DFT results

ScNi<sub>4</sub>Cu (space group #216); r²SCAN; E<sub>form</sub> -0.28 eV atom⁻¹
Ta<sub>2</sub>NbIr<sub>3</sub>Ga<sub>3</sub> (space group #40); PET-OMat-S (machine-learned potential); E<sub>form</sub> -0.52 eV atom⁻¹
BaBi<sub>2</sub>PdO<sub>5</sub> (space group #127); HSE06; E<sub>form</sub> -1.38 eV atom⁻¹
HfZr<sub>2</sub>Pt<sub>4</sub>As<sub>4</sub> (space group #6); GGA-PBEsol; E<sub>form</sub> -0.85 eV atom⁻¹
LiAg<sub>2</sub>TlSe<sub>2</sub> (space group #164); GGA-PBEsol; E<sub>form</sub> -0.38 eV atom⁻¹
Hf<sub>2</sub>MnCo<sub>3</sub> (space group #194); TM (remark: not the ground state; doubtful: it includes the strain energy of another functional's geometry); E<sub>form</sub> -0.34 eV atom⁻¹
InB<sub>3</sub>N<sub>2</sub>P<sub>2</sub> (space group #25); PET-OMat-S (machine-learned potential) (remark: doubtful: it includes the strain energy of another functional's geometry); E<sub>form</sub> 0.06 eV atom⁻¹
Sc<sub>2</sub>CoAlO<sub>6</sub> (space group #146); AM05 (remark: doubtful: it includes the strain energy of another functional's geometry); E<sub>form</sub> -2.74 eV atom⁻¹
TiMoTaO<sub>6</sub> (space group #163); r²SCAN; E<sub>form</sub> -2.79 eV atom⁻¹
Hf<sub>3</sub>S<sub>4</sub>Te<sub>2</sub> (space group #156); r²SCAN+D3(BJ); E<sub>form</sub> -1.57 eV atom⁻¹
Ni<sub>5</sub>In<sub>2</sub>Pb (space group #139); RPA@r²SCAN; E<sub>form</sub> 0.06 eV atom⁻¹
TaSn<sub>2</sub>S<sub>4</sub>Se<sub>2</sub> (space group #12); rVV10; E<sub>form</sub> -0.59 eV atom⁻¹